DFT results

According to GAM, orthorhombic CuGaC4P2N2 (No. 35) (remark: doubtful: it includes the strain energy of another functional's geometry) has an excess enthalpy over a mechanical mixture of P-43m CuGaC4N4 and P-43m CuGaC4P4 of -33.93 meV atom⁻¹.